Q: What does hybrid DFT (HSE06) give for the (100) facet of tetragonal PtRuHfSi2 in I-4m2, no. 119 (5.9 Å thin film) (remark: doubtful: it includes the strain energy of another functional's geometry)?
A: The surface energy σ is 2.33 J/m².